Calculations on Re2Pt2Se5Te3 (P3m1, No. 156) with rVV10 yield a calculated band-gap energy of 0.00 eV.
Calculations on K3Na2Br5 (I4/mmm, No. 139) with r²SCAN yield a theoretical density of 2.878 g/cm3, an average nearest-neighbor distance ⟨dNN⟩ of 3.117 Å, a cell length a of 4.526 Å, a cell parameter along the c axis of 31.70 Å and a mean Na-site bond distance (CN = 6) of 3.163 Å.
With GGA-PBEsol, we obtain for Co2In2SnSb (R3m) an elastic constant C33 of 152.4 GPa, an elastic constant C44 of 47.34 GPa, a ν (Hill average) of 0.331, a vL (polycrystal) of 4.243 km s⁻¹, a polycrystalline transverse sound velocity of 2.135 km s⁻¹ and a ΘD (elastic) of 266.9 K.
With HSE06, we obtain for CaBNO5 (P3121, No. 152) a calculated band-gap energy of 5.25 eV.
Calculations on Mg2SnO4 (C2/m) with LDA (remark: doubtful) yield a reciprocal of the direction-averaged inverse hole effective mass of 2.640 m₀.
Calculations on Ca4ZnO5 (I4, No. 79) with HSE06 yield a calculated smallest direct gap of 4.853 eV.
Calculations on Ga4B3N7 (R3, No. 146) with HSE06+BSE yield a refractive index at 589 nm including excitonic effects of 2.320.
Calculations on Ge (P43212, No. 96) ((001) biaxial strain, ε = +0.5%) with MACE-MPA-0 (machine-learned potential) yield a strain energy of 0.483 meV per atom and an average in-plane normal stress (+ tensile, − compressive) of 0.700 GPa.
Calculations on YPt2Sn (P63/mmc, No. 194) (uniaxial strain ∥ [1-100]: +3%, transverse dimensions constant) with LDA yield a density of states N(E) averaged over approximately EF ± 0.2 eV of 0.460 states/eV per atom.
With r²SCAN, we obtain for BaSrPbF6 (Imm2, No. 44) (uniaxially strained by -1% along [100]) a strain energy of 0.514 meV per atom and a uniaxial normal stress (compression negative) of -0.726 GPa.
Calculations on Hg3CdSe2Te2 (R3m) with r²SCAN yield a calculated band-gap energy of 0.00 eV.
With GGA-PBEsol, we obtain for AgAu4Sn (F-43m, No. 216) a lowest zone-center optical phonon frequency (negative if imaginary) of -54.70 cm⁻¹.
With PBEsol+D3, we obtain for SbAlI6 (C2/m, No. 12) (remark: doubtful: it includes the strain energy of another functional's geometry) an enthalpy of formation of -0.81 eV/atom.
Calculations on C4Cl3CoO4Ge (R3, No. 146) (1 GPa) with HSE06+D3(BJ) (remark: without LO-TO splitting) yield a top zone-centre optical mode of 2238 cm⁻¹.
Calculations on Sc6RuSe2 (P-62m, No. 189) with r²SCAN yield a density of states N(E) averaged over approximately EF ± 0.2 eV of 0.913 states/eV per atom.
With GGA-PBEsol, we obtain for CaLaPTe (R3m, No. 160) a bulk modulus of 55 GPa.
Calculations on La4TiPS2 (P2/m, No. 10) with LDA (remark: doubtful: differences from other cells or methods may come from unequal k-meshes, smearings or other settings) yield a largest atomic spin magnetic moment of 1.619 μB.
With r²SCAN, we obtain for InHfZr2N4 (P2/m, No. 10) a bulk modulus of 240 GPa.
With HSE06, we obtain for HfTiFe3Sb2 (P1, No. 1) a volume of 15.1 A^3/atom.
Calculations on RbKZnTe (F-43m, No. 216) (with the lattice vectors of RbKHgTe) with PET-MAD-S 1.6 (machine-learned potential) yield an arithmetic mean of the Voigt and Reuss shear moduli of 8.20 GPa, a VRH Young's modulus of 20.83 GPa, an elastic constant C11 of 23.03 GPa, an elastic constant C12 of 11.09 GPa, an elastic constant C44 of 10.15 GPa and a ν (Hill average) of 0.270.
Calculations on C2H6N10S2 (P-1, No. 2) with r²SCAN+D3(BJ) yield a volume of 10.4 A^3/atom.
Calculations on Pb2AuO2I (R-3m, No. 166) with MGGAC yield a me* of 0.48 m₀.
With BEEF-vdW, we obtain for VFe2B4 (Immm, No. 71) (remark: doubtful: it includes the strain energy of another functional's geometry) an enthalpy of formation of -0.52 eV/atom.
Calculations on SrPtPb (P213, No. 198) with PET-OMat-S (machine-learned potential) yield an enthalpy of formation of -0.57 eV/atom.
Calculations on SrPdFeF6 (P-31c, No. 163) with PBE+U yield a cell length a of 5.750 Å and a cell parameter along the c axis of 10.17 Å.
Calculations on ZrCdAl2 (P4/mmm, No. 123) (with the lattice vectors of ZrGaAl2) with LDA yield a density of states N(E) averaged over approximately EF ± 0.2 eV of 0.245 states/eV per atom and a mean carrier speed at the Fermi energy of 8.162 10⁵ m/s.
Calculations on NbB12 (Fm-3m) with GGA-PBEsol yield a density of states N(E) averaged over approximately EF ± 0.4 eV of 0.143 states/eV per atom, an arithmetic mean of the Voigt and Reuss shear moduli of 176.4 GPa, a VRH Young's modulus of 426.8 GPa, an elastic constant C11 of 389.3 GPa, an elastic constant C12 of 172.7 GPa and an elastic constant C44 of 244.7 GPa.
With GGA-PBEsol, we obtain for Co3Sn2AgIn2 (R3m, No. 160) (with the lattice vectors of Co3Ni2AgIn2) a net magnetization of 0.08 μB/atom.
Calculations on WCrOs (Imma) with PET-OMat-S (machine-learned potential) yield a volume of 14.3 A^3/atom.
Calculations on VTaS4 (P21212, No. 18) with HSE06 yield a density of states N(E) averaged over approximately EF ± 0.4 eV of 0.443 states/eV per atom.
Calculations on HgGaCl4 (P-1, No. 2) (uniaxially strained by +1.2% along [100]) with LDA yield a strain energy of 0.278 meV per atom and a uniaxial normal stress (compression negative) of 0.288 GPa.
Calculations on NaPbCoH6 (F-43m) with GGA-PBEsol (remark: doubtful) yield a reciprocal of the direction-averaged inverse hole effective mass of 1.552 m₀.